We ran PBEsol on cubic SrCaSn2O6 [#225] and found that its E_f is -2.21 eV/atom.

We ran PBE+D3 on triclinic Na7LiB4O10 [#1] (remark: doubtful: it includes the strain energy of another functional's geometry) and found that its E_f is -2.16 eV/atom.

We ran PBEsol on monoclinic CoPt2Ni [#8] (uniaxial [100] strain of -1%) and found that its maximum first-shell bond length around cobalt is 2.723 Å and its mean lateral strain ε_lat is 0.329 %.

When Lu2ScAlO6 [I4/m] (at 6 GPa) is calculated with r²SCAN, the average volume per atom is 10.6 Å³ per atom.